DFT results

With hybrid DFT (HSE06), we obtain for ordered Ag₂ZrSe₁.₅S₁.₅ (No. 8) a me* of 0.86 m_e.
Calculations on Be₃ZnSe₄ (No. 215) with M11 yield a theoretical bandgap of 7.76 eV.
With GFN1-xTB (tight binding), we obtain for CuAu-ordered Ga₀.₅Al₀.₅As (No. 115) (under biaxial strain of -1.5% in the (100) plane) an average volume per atom of 22.4 Å3/atom.
With hybrid DFT (HSE06), we obtain for ordered Zr₀.₅Ti₀.₅N (No. 12) an average volume per atom of 10.7 Å3/atom.
Calculations on In2AsBi (I-42d) with r2SCAN+SOC (remark: doubtful: so small a gap may close between the k-points) yield a theoretical bandgap of 0.03 eV.
Calculations on BaCaBeSb₂ (No. 36) (pressurized to 1.5 GPa) with r2SCAN+SOC yield an average volume per atom of 29.1 Å3/atom.
Calculations on Ag₂CdPbO₄ (No. 121) with HSEsol yield a theoretical bandgap of 0.00 eV.
With DFT-PBEsol, we obtain for Mg₃CdZn₂O₆ (No. 156) a theoretical bandgap of 0.58 eV.
With DFT-PBEsol, we obtain for Rb2Pt3Te4 (Fmmm) (on the lattice of Cs2Pt3Te4) a theoretical bandgap of 0.80 eV.
With PBEsol0, we obtain for HgAg2SiTe4 (I-42m) a theoretical direct band gap of 1.178 eV.
With HISS, we obtain for Rb3YCl6 (R-3) a C33 of 17.62 GPa, a C44 of 5.64 GPa, a Poisson's ratio (Voigt–Reuss–Hill average) of 0.326, an aggregate compressional wave velocity VP of 2.900 km s⁻¹, a transverse acoustic velocity vT in polycrystalline form of 1.473 km s⁻¹ and a Debye temperature ΘD from the average sound velocity of 149.1 K.
Calculations on SrGe₃Si (No. 107) with DFT-PBEsol (remark: without LO-TO splitting) yield a maximum zone-center phonon frequency (no LO-TO splitting) of 275 1/cm.